{"compound": "HfGeSi4N8", "space_group": "Pm", "method": "PBEsol", "ΔH_mix relative to GeSi2N4 (Pm) and HfSi2N4 (Pm) [meV atom⁻¹]": 18.49}